DFT results

TiSi2O6 (No. 5)
functional: r²SCAN
calculated energy gap: 4.77 eV

In7Pb5 (No. 25), +0.75% isotropic strain within the (001) plane
functional: HISS
calculated energy gap: 0.00 eV

Ti2TaAl3 (No. 65)
functional: SOGGA11
calculated energy gap: 0.00 eV

ScNi4In (No. 216)
functional: HSE
calculated energy gap: 0.00 eV